Calculated properties

Q: What does DFT (PBEsol) give for rhombohedral Ca₂AsBr (R3̄m)?
A: The static dielectric constant is 13.7.

Q: What does DFT (PBE) give for NaCl-type calcium monoselenide?
A: The mean atomic volume is 26.5 Å³ per atom.